| Formula | Symmetry | Method | Result |
|---|---|---|---|
| orthorhombic Zn8Ni3Sc3 | Immm | r2SCAN | ρλ along the worst axis 23.5 ×10⁻¹⁶ Ω m² |
| Sc5Ni4Ge6 | Immm | r2SCAN | ρλ along the worst axis 60.5 ×10⁻¹⁶ Ω m² |
| tetragonal VSc3O | P4/mmm | r2SCAN | ρλ along the worst axis 50.5 ×10⁻¹⁶ Ω m² |
| orthorhombic Al3Ni2Ba | Cmcm | r2SCAN | ρλ along the worst axis 28.1 ×10⁻¹⁶ Ω m² |
| SrLaMg2Co | P4/mmm | r2SCAN | ρλ along the worst axis 36.8 ×10⁻¹⁶ Ω m² |
| CaCu5-type Cu5Gd | - | r2SCAN | ρλ along the worst axis 12.7 ×10⁻¹⁶ Ω m²; spin polarization of the current 12 % |
| BaCuIn3 | I4mm | r2SCAN | ρλ along the worst axis 20.1 ×10⁻¹⁶ Ω m² |
| orthorhombic Ir3Co4 | Immm | r2SCAN | ρλ along the worst axis 28.1 ×10⁻¹⁶ Ω m² |
| BaAu11Zn | C2/m | r2SCAN | ρλ along the worst axis 20.1 ×10⁻¹⁶ Ω m² |
| tetragonal Sn4RhNi3Sr2 | P-4m2 | r2SCAN | ρλ along the worst axis 33.4 ×10⁻¹⁶ Ω m² |
| CoPt9In2 | P4/mmm | r2SCAN | ρλ along the worst axis 16.2 ×10⁻¹⁶ Ω m²; spin polarization of the current 14 % |
| orthorhombic RuTa2Hf | Immm | r2SCAN | ρλ along the worst axis 22.0 ×10⁻¹⁶ Ω m² |
| tetragonal Mo5Ta | P4/mmm | r2SCAN | ρλ along the worst axis 8.17 ×10⁻¹⁶ Ω m² |
| TiV4W3 | P4/mmm | r2SCAN | ρλ along the worst axis 6.64 ×10⁻¹⁶ Ω m²; spin polarization of the current 5 % |
| tetragonal AgPdSrSb2 | I-4m2 | r²SCAN+rVV10 | ρλ along the worst axis 23.7 ×10⁻¹⁶ Ω m² |
| rhombohedral Zn9YCa2 | R-3m | r2SCAN | ρλ along the worst axis 14.9 ×10⁻¹⁶ Ω m² |
| tetragonal Sn3Y4La2O2 | I4/mmm | r2SCAN | ρλ along the worst axis 66.9 ×10⁻¹⁶ Ω m²; spin polarization of the current 25 % |
| tetragonal AlFe2Y2 | P4/mbm | r2SCAN | ρλ along the worst axis 19.1 ×10⁻¹⁶ Ω m²; spin polarization of the current 41 % |
| tetragonal AuNiLa2N | P4/mmm | r2SCAN | ρλ along the worst axis 14.4 ×10⁻¹⁶ Ω m²; spin polarization of the current 18 % |
| tetragonal Al2IrNiFe2Mn2 | P-4m2 | r2SCAN | ρλ along the worst axis 100 ×10⁻¹⁶ Ω m² |
| rhombohedral In2Ir3S2 | R-3m | r2SCAN | ρλ along the worst axis 19.0 ×10⁻¹⁶ Ω m² |
| tetragonal Al4Ag3MgSr2 | P-4m2 | r2SCAN | ρλ along the worst axis 19.4 ×10⁻¹⁶ Ω m² |
| tetragonal InRu2Y5 | I4/mcm | r2SCAN | ρλ along the worst axis 29.3 ×10⁻¹⁶ Ω m²; spin polarization of the current 2 % |
| tetragonal Ag4NiY5 | P4/mmm | r2SCAN | ρλ along the worst axis 14.8 ×10⁻¹⁶ Ω m² |